Calculated properties

ZnGaInO4 (space group No. 10), iridium-for-gallium substitution (IrGa), Ga and Zn ordered in rows, charge +1, spin 1/2, about Cs symmetry, nucleus: Ir with 5 O at 1.89 to 2.06 Å, part of the defect and with the most spin | PBEsol on HSE06 geometries (remark: transition-metal guests' couplings missed their lab check; the orbital term is left out, and may be large; the isotropic part lacks core polarization) | axial ¹⁹³Ir hyperfine coupling b (A∥ = a + 2b): -23.3 MHz
3R-MoS2, ruthenium interstitial (Ru_i) | r2SCAN+rVV10 with HSE06 band edges (remark: a lower state may be missing; a charge may not be stable; such peaks were too low in GaN) | PL band maximum ħω_max for radiative capture of a CBM electron in charge state +1: 0.75 eV